DD-PBE0 on HSE06 geometries predicts that a Fe substitutional on Ga next to a Li interstitial defect in wurtzite GaN in P63mc, no. 186 (charge 0, spin 2, about Cs symmetry, nucleus: Ga with 4 N at 1.91 to 1.97 Å, 3.19 Å from the atom with the most spin) (remark: the isotropic part lacks core polarization) has a ⁶⁹Ga isotropic hyperfine coupling of 10.0 MHz and a ⁶⁹Ga anisotropic hyperfine parameter b (A∥ = a + 2b) of 0.85 MHz.